Si2GeC (P-4m2, #115) (uniaxial [110] strain of -1.6%) was studied in DFT-LDA, where its density of states within about 0.2 eV of the Fermi level equals 0.222 states/eV per atom, its mean Fermi velocity equals 5.362 10⁵ m/s, its energy relative to the unstrained cell equals 1.756 meV/atom and its uniaxial stress, positive in tension equals -2.342 GPa.
Within DFT-LDA, rutile titanium(IV) oxide is found to have a calculated band gap of 1.81 eV. In the lab, TiO2 (P42/mnm) shows a band gap of 3.0 eV (rutile, direct).
Ge2Sc2Te5 (P-3m1) (P-3m1 order with 14% unlike pairs) was studied in PET-OMat-S (machine-learned potential) (remark: doubtful: it includes the strain energy of another functional's geometry), where its energy relative to the P-3m1 order with 29% unlike pairs equals -27.37 meV/atom.
Within PET-OMAD-S (machine-learned potential), ordered Mg0.5Cd0.5Se (R3m, #160) is found to have a lowest optical phonon at the zone centre (negative if imaginary) of 37.98 cm⁻¹.
Ba2CuMn2As4 (Ibam, #72) was studied in DFT (PBE), where its formation energy equals -0.62 eV per atom.
Within DFT (PBEsol), TiIrPd2Si4 (Pm) (+2% biaxial strain in the (001) plane) is found to have a lattice constant a of 5.294 Å, a lattice constant b of 3.950 Å, a lattice constant c of 6.030 Å, a density of 8.180 g/cm³, a mean distance to the nearest neighbour of 2.477 Å and a shortest distance from Ti to its first shell of neighbours of 2.541 Å.
Within PBE+D3, HgZnSeTe (Pmm2, #25) is found to have a lowest optical phonon at the zone centre (negative if imaginary) of 19.46 cm⁻¹.
rock salt cobaltous oxide (Fm-3m, #225) (fixed FeO cell) was studied in DFT (PBEsol), where its magnetic moment equals 1.49 μB per atom.
Within DFT (PBE), CuAu-type In0.5Ga0.5P (biaxially strained by +2% in the (001) plane) is found to have a lattice constant a of 4.123 Å, a lattice constant c of 5.653 Å, a density of 4.260 g/cm³, a mean distance to the nearest neighbour of 2.468 Å, a shortest distance from P to its first shell of neighbours of 2.435 Å and a longest distance from P to its first shell of neighbours of 2.567 Å.
Cs2AuMnCl6 (P-3m1, #164) (at a pressure of 6 GPa) was studied in DFT (PBE), where its density of states within about 0.2 eV of the Fermi level equals 0.344 states/eV per atom, its spin polarisation near the Fermi level equals 75.84 % and its largest spin moment on one atom equals 3.884 μB.
ordered Hf0.5Ti0.5N (C2/m, #12) was studied in SevenNet-l3i5 (machine-learned potential), where its bulk modulus equals 275 GPa.
La2CoSnO6 (Fm-3m, #225) was studied in r2SCAN meta-GGA (remark: doubtful: it includes the strain energy of another functional's geometry), where its formation energy equals -2.55 eV per atom.
Within DFT (PBE), niobium iron antimonide half-Heusler (remark: without LO-TO splitting) is found to have a highest zone-center phonon of 260 cm⁻¹.
TaCo2 (Fd-3m, #227) was studied in WC (remark: doubtful: the smearing may have much effect on the result), where its largest spin moment on one atom equals 0.000 μB.
CoFe (Pmm2, #25) was studied in rSCAN, where its magnetic moment equals 2.31 μB per atom. Measurements on CoFe (CuZn type, Pm-3m) find a saturation moment per atom of 2.35 μB (0 K, ordered state).
Within r2SCAN meta-GGA, ordered W0.75Mo0.25O3 (Cm, #8) (uniaxial [100] strain of +2.4%) is found to have a calculated band gap of 1.86 eV.
Within LAK, Al2PN (P-4m2, #115) is found to have a formation energy of -0.85 eV per atom.
Within DFT (PBE), CdHgZnTe3 (P3m1, #156) is found to have a shear modulus (Hill average) of 14.75 GPa, a Young's modulus (Hill average) of 39.01 GPa, an elastic constant C11 of 58.29 GPa, an elastic constant C12 of 26.20 GPa, an elastic constant C13 of 23.47 GPa and an elastic constant C33 of 67.08 GPa.
Within DFT (PBEsol), HfSi5N8 (Pm, #6) is found to have a hole mass (harmonic mean over directions) of 1.187 m_e.
Within DFT (PBEsol), SrGa2As2 (P21/c, #14) (-3% biaxial (001) strain at constant perpendicular cell length) is found to have an electron effective mass of 0.29 electron masses.
IrNiGeSi (Pm, #6) was studied in DFT (PBE), where its volume equals 14.2 Å³ per atom.
Na3AlCSe (Ima2, #46) (biaxially strained by +2% in the (001) plane) was studied in DFT-LDA, where its calculated smallest direct gap equals 0.844 eV.
Within DFT (PBEsol), Sc3Ge2N3O4 (I-4m2, #119) is found to have a hole mass (harmonic mean over directions) of 1.085 m_e.
Within DFT (PBE), Ag6AlBi (Pmm2) (-0.75% uniaxial strain along [010]) is found to have a lattice constant a of 4.726 Å, a lattice constant b of 6.479 Å, a lattice constant c of 5.032 Å, a density of 9.518 g/cm³, a mean distance to the nearest neighbour of 2.886 Å and a shortest distance from Al to its first shell of neighbours of 2.874 Å.